DFT results

Q: What does DFT-PBEsol give for ordered Hf₀.₅Ti₀.₅NbC₂ (010) in No. 12 (6.3 Å thick)?
A: The DOS near EF (about ±0.2 eV) is 0.496 states/eV per atom.

Task: estimate the DFT-PBEsol result for D1a WNi₄.
Answer: DOS near EF (about ±0.2 eV) 0.946 states/eV per atom

Q: What does DFT-PBEsol give for the (101) face of strontium cobalt arsenide (SrCo₂As₂) in No. 139 (7.4 Å thick)?
A: The DOS near EF (about ±0.2 eV) is 0.569 states/eV per atom and the maximum site-projected spin moment is 0.000 μB.

Task: estimate the DFT-r2SCAN result for the (110) surface of RuNiAl2 in P4/mmm (8.4 Å film).
Answer: DOS near EF (about ±0.2 eV) 0.470 states/eV per atom

Q: What does DFT-PBE give for the (112̄0) face of nickel zinc indium antimonide (NiZnInSb) in No. 156 (8.5 Å thick)?
A: The DOS near EF (about ±0.2 eV) is 0.627 states/eV per atom.

Q: What does DFT-PBE give for RuMo in R-3m?
A: The DOS near EF (about ±0.2 eV) is 1.068 states/eV per atom.

Q: What does RPBE give for the (010) face of CoFe intermetallic in No. 65 (12.1 Å thick)?
A: The DOS near EF (about ±0.2 eV) is 0.859 states/eV per atom, the spin polarisation of the electronic states near the Fermi level is -63.12 % and the maximum site-projected spin moment is 2.892 μB.

Task: estimate the revPBE result for bcc Fe (111) (8.1 Å thick).
Answer: DOS near EF (about ±0.2 eV) 1.191 states/eV per atom, spin polarisation of the electronic states near the Fermi level 14.14 % and maximum site-projected spin moment 2.745 μB

Task: estimate the DFT-PBEsol result for WC-type TaC (112̄0) (10.6 Å thick).
Answer: DOS near EF (about ±0.2 eV) 0.611 states/eV per atom

Q: What does DFT-r2SCAN give for the (101̄0) face of scandium silver germanide (ScAgGe) in No. 189 (9.8 Å thick)?
A: The DOS near EF (about ±0.2 eV) is 0.472 states/eV per atom.

Q: What does PW91 give for MnP-type PdSi (010) in No. 62 (6.8 Å thick)?
A: The DOS near EF (about ±0.2 eV) is 0.325 states/eV per atom.

Q: What does DFT-PBE give for the (101) face of MoNi intermetallic in No. 129 (10.9 Å thick)?
A: The DOS near EF (about ±0.2 eV) is 1.241 states/eV per atom.